Calculated properties

spinel Ni₃O₄ by GGA-PBEsol → volume per atom 9.2 Å³/atom
MgGeBr6, Sn substituting for Ge in a sheet, 1 in 4 by revPBE → E_vac − E_CBM 5.67 eV
GaAlPSb [R3m, #160], germanium dopant on a phosphorus site, 1 in every 7 substituted by GGA-PBEsol → DOS within ~0.4 eV of EF 0.129 states/eV per atom
skippenite (Bi2Se2Te) [R-3m], sheet, 2 layers by HSE06@PBE → valence band maximum below the vacuum level 5.89 eV